DFT results

Task: estimate the HSE06 on r²SCAN geometries result for a Ga atom (bonded to 4 O at 1.81 to 1.87 Å) (the 2nd highest in coupling of 3 such) in amorphous Ga-Zn oxide (Ga:Zn = 2:1) (defect-free, quenched sample 3) (remark: such values missed their lab check; a learned potential made the glass).
Answer: quadrupole coupling C_Q of ⁷¹Ga 14.8 MHz

Q: What does HSE06 on r²SCAN geometries give for a Ga atom (bonded to 4 O; 3.19 Å from the defect) at an O vacancy (charge +2; the missing O was bonded to 2 Ga and 1 Zn; nearest metals Ga at 2.0 Å, Ga at 2.1 Å, Zn at 2.1 Å, Ga at 2.2 Å and Ga at 3.2 Å) in amorphous GaZnO_x (Ga/Zn = 1/1) (remark: such values missed their lab check; a learned potential made the glass; includes a lasting rearrangement of the glass)?
A: The quadrupole coupling C_Q of ⁷¹Ga is 21.3 MHz.

Q: What does HSE06 on r²SCAN geometries give for a Ga atom (bonded to 4 O at 1.83 to 1.90 Å) in amorphous In-Ga-Zn oxide (In:Ga:Zn = 3:2:1) (defect-free, quenched sample 4) (remark: such values missed their lab check; a learned potential made the glass)?
A: The quadrupole coupling C_Q of ⁷¹Ga is 16.9 MHz.

Task: estimate the LAK on r²SCAN geometries result for a Ga atom (bonded to 4 O; 3.28 Å from the defect) at an O vacancy holding one H (charge -1; as H on metal; the missing O was bonded to 2 Ga and 1 Zn; nearest metals Ga at 1.4 Å, Zn at 1.9 Å, Ga at 2.3 Å, Ga at 3.0 Å and Zn at 3.4 Å) in amorphous InGaZnO$_{4}$ (a-InGaZnO$_{4}$) (remark: such values missed their lab check; a learned potential made the glass; it may ionize in a larger cell; metals trap two of the electrons, and in HSE06 such forms are almost never as stable as charge +1).
Answer: quadrupole coupling C_Q of ⁷¹Ga -10.9 MHz

Task: estimate the LAK on r²SCAN geometries result for a Ga atom (bonded to 4 O; 3.16 Å from the defect) at an O vacancy (charge 0; the missing O was bonded to 2 Ga and 1 Zn; nearest metals Ga at 1.6 Å, Ga at 1.6 Å, Zn at 2.3 Å, Ga at 2.9 Å and Ga at 3.2 Å) in amorphous GaZnO_x (Ga/Zn = 5/1) (remark: such values missed their lab check; a learned potential made the glass).
Answer: quadrupole coupling C_Q of ⁷¹Ga -11.1 MHz

Task: estimate the LAK on r²SCAN geometries result for a Ga atom (bonded to 5 O; 3.24 Å from the defect) at interstitial H (charge -1; as H on metal; nearest metals Ga at 1.7 Å, Ga at 1.8 Å, Ga at 2.7 Å, Ga at 3.2 Å and Ga at 3.2 Å) in amorphous InGaO_x (In/Ga = 1/5) (remark: such values missed their lab check; a learned potential made the glass; usually not the lowest form at this charge).
Answer: quadrupole coupling C_Q of ⁷¹Ga 18.3 MHz

Q: What does HSE06 on r²SCAN geometries give for a Ga atom (bonded to 4 O; 3.08 Å from the defect) at an O vacancy holding one H (charge -1; as H on metal; the missing O was bonded to 1 In and 2 Ga; nearest metals Ga at 1.9 Å, Ga at 1.9 Å, Zn at 3.0 Å, Ga at 3.1 Å and Ga at 3.2 Å) in amorphous indium gallium zinc oxide with an atomic ratio of In:Ga:Zn = 1:2:1 (remark: such values missed their lab check; a learned potential made the glass; it may ionize in a larger cell; metals trap two of the electrons, and in HSE06 such forms are almost never as stable as charge +1; includes a lasting rearrangement of the glass)?
A: The quadrupole coupling C_Q of ⁷¹Ga is 17.4 MHz.

Q: What does LAK on r²SCAN geometries give for a Ga atom (bonded to 5 O; to 4 O without the defect; 3.69 Å from the defect) at an O vacancy holding one H (charge +1; as H on metal; the missing O was bonded to 2 Ga and 1 Zn; nearest metals Ga at 2.1 Å, Zn at 2.3 Å, Ga at 2.4 Å, Ga at 3.0 Å and Zn at 3.2 Å) in amorphous Ga-Zn oxide (Ga:Zn = 1:2) (remark: such values missed their lab check; a learned potential made the glass; includes a lasting rearrangement of the glass)?
A: The quadrupole coupling C_Q of ⁷¹Ga is -18.1 MHz.

Q: What does LAK on r²SCAN geometries give for a Ga atom (bonded to 4 O; 2.67 Å from the defect) at interstitial H (charge -1; as a hydroxyl; nearest metals Zn at 2.6 Å, Zn at 2.7 Å, Ga at 2.7 Å, In at 2.8 Å and Ga at 2.9 Å) in amorphous In-Ga-Zn oxide (In:Ga:Zn = 1:3:2) (remark: such values missed their lab check; a learned potential made the glass; metals trap two of the electrons, and in HSE06 such forms are almost never as stable as charge +1)?
A: The quadrupole coupling C_Q of ⁷¹Ga is 13.5 MHz.

Task: estimate the HSE06 on r²SCAN geometries result for a Ga atom (bonded to 4 O; 3.88 Å from the defect) at an O vacancy (charge 0; the missing O was bonded to 3 Ga; nearest metals Ga at 1.6 Å, Ga at 2.0 Å, Ga at 2.1 Å, In at 3.3 Å and Ga at 3.4 Å) in amorphous InGaO_x (In/Ga = 1/2) (remark: such values missed their lab check; a learned potential made the glass; includes a lasting rearrangement of the glass).
Answer: quadrupole coupling C_Q of ⁷¹Ga -18.6 MHz

Task: estimate the LAK on r²SCAN geometries result for a Ga atom (bonded to 5 O; 3.97 Å from the defect) at an O vacancy holding two H (charge +2; as one H on metal and a hydroxyl; the missing O was bonded to 3 Ga; nearest metals Ga at 1.8 Å, Ga at 1.8 Å, Ga at 2.3 Å, Ga at 2.9 Å and Ga at 3.3 Å) in amorphous Ga$_{2}$O$_{3}$ (a-Ga$_{2}$O$_{3}$) (remark: such values missed their lab check; a learned potential made the glass).
Answer: quadrupole coupling C_Q of ⁷¹Ga 19.6 MHz

Task: estimate the HSE06 on r²SCAN geometries result for a Ga atom (bonded to 4 O; 2.48 Å from the defect) at interstitial H (charge -1; as H on metal; nearest metals Zn at 1.6 Å, Zn at 1.7 Å, Ga at 2.5 Å, Zn at 2.5 Å and Ga at 3.0 Å) in amorphous indium gallium zinc oxide with an atomic ratio of In:Ga:Zn = 2:1:3 (remark: such values missed their lab check; a learned potential made the glass; usually not the lowest form at this charge).
Answer: quadrupole coupling C_Q of ⁷¹Ga 16.3 MHz

Task: estimate the r²SCAN result for a Ga atom (bonded to 4 O; 3.98 Å from the defect) at interstitial H (charge -1; as H on metal; nearest metals In at 1.7 Å, Zn at 2.7 Å, Zn at 2.9 Å, Ga at 3.3 Å and Ga at 3.8 Å) in amorphous indium gallium zinc oxide with an atomic ratio of In:Ga:Zn = 2:3:1 (remark: such values missed their lab check; a learned potential made the glass; usually not the lowest form at this charge; includes a lasting rearrangement of the glass).
Answer: quadrupole coupling C_Q of ⁷¹Ga -9.0 MHz and field-gradient asymmetry η 0.47

Task: estimate the r²SCAN result for a Ga atom (bonded to 4 O; 2.34 Å from the defect) at interstitial H (charge -1; as a hydroxyl; nearest metals Ga at 2.3 Å, Zn at 2.6 Å, Zn at 2.7 Å, Ga at 2.7 Å and Ga at 3.4 Å) in amorphous GaZnO_x (Ga/Zn = 1/5) (remark: such values missed their lab check; a learned potential made the glass; metals trap two of the electrons, and in HSE06 such forms are almost never as stable as charge +1).
Answer: quadrupole coupling C_Q of ⁷¹Ga -13.1 MHz and field-gradient asymmetry η 0.57

Q: What does LAK on r²SCAN geometries give for a Ga atom (bonded to 4 O; 3.77 Å from the defect) at interstitial H (charge +1; as a hydroxyl; nearest metals In at 2.6 Å, In at 2.8 Å, In at 2.8 Å, Ga at 3.3 Å and In at 3.6 Å) in amorphous InGaO_x (In/Ga = 2/1) (remark: such values missed their lab check; a learned potential made the glass)?
A: The quadrupole coupling C_Q of ⁷¹Ga is -18.5 MHz.

Q: What does r²SCAN give for a Ga atom (bonded to 4 O; 3.72 Å from the defect) at interstitial H (charge -1; as H on metal; nearest metals Zn at 1.6 Å, Ga at 1.7 Å, Ga at 3.5 Å, In at 3.5 Å and In at 3.6 Å) in amorphous In-Ga-Zn oxide (In:Ga:Zn = 1:1:2) (remark: such values missed their lab check; a learned potential made the glass; usually not the lowest form at this charge; the sign means little, as η is near 1)?
A: The quadrupole coupling C_Q of ⁷¹Ga is 15.8 MHz and the field-gradient asymmetry η is 0.90.

Task: estimate the r²SCAN result for a Ga atom (bonded to 4 O and 1 H; to 5 O without the defect; 2.11 Å from the defect) at an O vacancy holding one H (charge +1; as H on metal; the missing O was bonded to 2 Ga and 1 Zn; nearest metals Ga at 1.7 Å, Ga at 2.2 Å, Zn at 2.7 Å, Ga at 2.9 Å and Ga at 3.5 Å) in amorphous indium gallium zinc oxide with an atomic ratio of In:Ga:Zn = 1:4:1 (remark: such values missed their lab check; a learned potential made the glass).
Answer: quadrupole coupling C_Q of ⁷¹Ga -34.5 MHz and field-gradient asymmetry η 0.75

Q: What does LAK on r²SCAN geometries give for a Ga atom (neighbours O at 1.81, 1.84, 1.88 and 1.89 Å; nearest metal Ga at 3.18 Å; 2.4 Å from the defect) at interstitial H (charge +1; as a hydroxyl; nearest metals Ga at 2.4 Å, Ga at 2.7 Å, In at 2.8 Å, In at 2.8 Å and In at 2.8 Å) in amorphous In-Ga oxide (In:Ga = 1:1) (remark: such values missed their lab check; a learned potential made the glass)?
A: The quadrupole coupling C_Q of ⁷¹Ga is -15.5 MHz and the field-gradient asymmetry η is 0.32.

Task: estimate the r²SCAN result for a Ga atom (neighbours O at 1.83, 1.85 and 1.92 Å; H at 1.58 Å; nearest metal Ga at 2.94 Å; 1.58 Å from the defect) at an O vacancy holding one H (charge -1; as H on metal; the missing O was bonded to 1 Ga and 3 Zn; nearest metals Ga at 1.8 Å, Zn at 2.0 Å, Zn at 2.0 Å, Zn at 2.6 Å and In at 3.3 Å) in amorphous indium gallium zinc oxide with an atomic ratio of In:Ga:Zn = 1:3:6 (remark: such values missed their lab check; a learned potential made the glass; it may ionize in a larger cell; metals trap two of the electrons, and in HSE06 such forms are almost never as stable as charge +1).
Answer: quadrupole coupling C_Q of ⁷¹Ga 10.7 MHz and field-gradient asymmetry η 0.72